First-principles data

dissociation of Mo((CH3)3CN)2* into Mo((CH3)3CN)* and (CH3)3CN* on Mo(110) by harmonic transition-state theory on optB88-vdW//rev-vdW-DF2 (remark: the same calculation in rev-vdW-DF2 missed its lab check on barriers; a bond is so stretched that an adsorbate may be little more than its pieces; a ligand is bound by another atom than usual; the saddle is mainly another motion than the bond's breaking) -> log10 of the site-normalized backward rate constant in s⁻¹ at unit coverages, 300 °C 5.2
amorphous InGaZnO4, O atom (bonded to 2 Ga and 1 Zn; 2.83 Å from the defect) at interstitial H (charge -1; as H on metal; nearest metals Zn at 1.6 Å, In at 2.1 Å, Zn at 2.8 Å, In at 3.0 Å and Ga at 3.3 Å) by LAK on r²SCAN geometries (remark: such values missed their lab check; a learned potential made the glass; usually not the lowest form at this charge) -> oxygen-17 quadrupolar coupling C_Q -3.30 MHz
a-InGaO (In:Ga = 1:1), O atom (of a hydroxyl; neighbours In at 2.18 Å (which has 6 O), In at 2.22 Å (6 O), In at 2.38 Å (7 O); H at 0.980 Å; 0.98 Å from the defect) at interstitial H (charge +1; as a hydroxyl; nearest metals In at 2.6 Å, In at 2.7 Å, In at 2.7 Å, In at 3.0 Å and Ga at 3.0 Å), 1 eV line broadening, absolute energy scale set by the measured peak of ZnO by LAK with a full core hole on r²SCAN geometries (remark: such values missed their lab check; a learned potential made the glass; includes a lasting rearrangement of the glass) -> photon energy at which the O K-edge absorption cross section first reaches 0.25 Mb 533.66 eV, normalized first moment of the O K-edge XAS spectrum over 528–548 eV 539.03 eV, O K-edge XANES peak energy (peak 1 of 2) 536.0 eV, O K-edge NEXAFS peak energy (2nd peak out of 2) 539.5 eV
YAl3N4 (Cm), Mo on Al's site, an ordered alloy, on the 2a site with 4 N neighbours at a mean 1.95 Å by r2SCAN meta-GGA (remark: this charge state isn't settled) -> Q_Bader(Mo), q = 0 1.39 e, Q_Bader(Mo), q = -1 1.07 e
EtNH2 adsorbed on Si(100)-(2×1), with one Cl on each dimer atom, adsorbed without dissociation, 0.85/nm² by r²SCAN+rVV10 -> sum of the net atomic Bader charges over the adsorbate 0.04 e, vacuum level shift upon adsorption -0.93 eV
3-hexyne adsorbed on amorphous SiO2 with 4.1 Si-CH3 per nm², coverage 0.69 per nm², reacted: C7H13 (with CH3 from the surface, on Si) by r²SCAN+rVV10 (remark: not checked against measurements; one small patch, and a learned potential made the glass; other products may be lower) -> adsorption energy of the reacted state relative to the gas-phase molecule (negative if exothermic) -1.58 eV
amorphous In-Zn oxide (In:Zn = 1:3), O atom (neighbours Zn at 1.95 Å (which has 3 O), Zn at 1.98 Å (4 O), In at 2.09 Å (5 O), In at 2.13 Å (6 O); 2.78 Å from the defect) at an O vacancy (charge 0; the missing O was bonded to 2 In and 2 Zn; nearest metals Zn at 1.6 Å, In at 2.0 Å, Zn at 2.2 Å, In at 2.6 Å and Zn at 2.7 Å) by LAK ΔSCF on r²SCAN geometries (remark: not checked against measurements; a learned potential made the glass; it may ionize in a larger cell) -> O 1s binding energy relative to the average for oxygen in the defect-free film -0.43 eV
bare W(110), reaction MoCl5 → MoCl4* + Cl* at a full inhibitor layer of 2,2,6,6-tetramethyl-3,5-heptanedione (enol) (bound by Hthd → C11H19O2* + ½ H2; 1.3 per nm²), 1.48 nm² cell by optB88-vdW//r²SCAN+rVV10 (remark: not checked against measurements; other bonds change too) -> adsorbed-product state energy with respect to the isolated reactants -4.33 eV
rutile tin dioxide, Si dopant on a Sn site (Si_Sn), defect conc. 1E20/cm³, charge 0 by PBEsol (partly with r²SCAN force constants) + T-matrix and Boltzmann transport (remark: the same calculation in r2SCAN missed its lab check) -> κL (⊥ c, 300 K) 27.7 W/m-K, lattice thermal conductivity along the c axis at room temperature 38.8 W/m-K
Si3Ge (P-4m2) with As on 2.08% of the Si sites (7.5×10²⁰ cm⁻³), ordered alloy, periodic array of neutral dopants, site beside 2 Si and 2 Ge, at the undoped r2SCAN lattice, site symmetry mm2, no spin-orbit coupling by HSE06 on r²SCAN geometries (remark: not checked against measurements; another form is close in energy, and other methods may prefer it) -> scattering potential of the dopant for conduction electrons (product of cell volume and r.m.s. matrix element, wave vector change 0.57 Å⁻¹, 0.21 eV from the band edge) 18 eV Å³
gas-phase reaction MoO2(acac)2 → MoO(acac)2 + O, acac: acetylacetonato by a collision-limit estimate on PBE0-D3(BJ) (remark: not checked against measurements; a ground state's spin is unsure) -> upper bound on log10(k∞/s⁻¹) at 200 °C -39.0, upper bound on log10(k∞/s⁻¹) at 300 °C -29.2, upper bound on log10(k∞/s⁻¹) at 400 °C -22.3
amorphous WO3 with 4.1 × 10¹⁴ OH/cm² (model of W native oxide), reaction MoCl5 → MoCl4* + Cl* at a full inhibitor layer of (dimethylamino)trimethylsilane (bound by SiMe3(NMe2) + H* → SiC3H9* + C2H7N; 2.7 per nm²), surface cell area 1.46 nm² by optB88-vdW//r²SCAN+rVV10 (remark: not checked against measurements; a higher saddle may lie on the way; an unconfirmed saddle; one patch of a glass that a learned potential made) -> ETS relative to the separated reactants 0.47 eV, Ea from the adsorbed state 1.12 eV, ΔETS, inhibited minus uninhibited surface, each at its best site 1.29 eV
GaN (gallium nitride), O-vacancy pair (O_N–V_Ga), charge 0, spin 1, about Cs symmetry, nucleus: Ga with 4 N at 1.92 to 1.95 Å, 1.92 Å from the atom with the most spin, mean of 2 alike, the lower in isotropic coupling's size of 2 such by HSE06 hybrid DFT (remark: the ground state is unsure; the isotropic part lacks core polarization) -> ⁶⁹Ga A-tensor eigenvalue of least magnitude -49.8 MHz, intermediate-magnitude principal value of the ⁶⁹Ga hyperfine tensor -50.6 MHz, gallium-69 hyperfine parameter along the principal axis of strongest coupling -51.3 MHz
second transition state in the aqueous cleavage of the Sn-O bond of Sn(CH3)(OH)2-OSn(OH)2CH3 (a cluster model of a tin-oxo resist) by HF2⁻ with NH4⁺, 3 further explicit waters, etchant at 1 mol/L, its parts already together, a path on which the metal first binds the new group; at this point: Sn-F forms by B3LYP-D4/C-PCM -> length of the Sn–O bond to the leaving group 1.996 Å, modulus of the imaginary frequency ωi 56 cm-1, bond-forming Sn–F distance 3.154 Å, ∠(incoming group···central atom–leaving group) 70 deg
reaction Ti(C2H5)CpCl2* → TiCpCl2* + C2H5* on Al-terminated Al3Ti(110) by RPBE//rev-vdW-DF2 (remark: a bond is so stretched that an adsorbate may be little more than its pieces; the barrier may be far too high, as the path may not begin at the reactant's lowest pose) -> barrier height from the adsorbed reactant to the transition state 0.41 eV
Si solute atom at a CSL interface of Cu(111) and Ru(0001), one solute atom per 0.72 nm², with Ru strained -2.7% and -2.7% to fit a 13:12 surface-cell match at 16.1° rotation by RPBE (remark: the same calculation in r2SCAN missed its lab check; an idealized interface, with no sites tried inside the Ru; the conductor would break within itself first) -> solute-induced change in the work of separation per solute atom in the Rice-Wang model, solute on the Ru side after fracture (negative = embrittling) 0.00 eV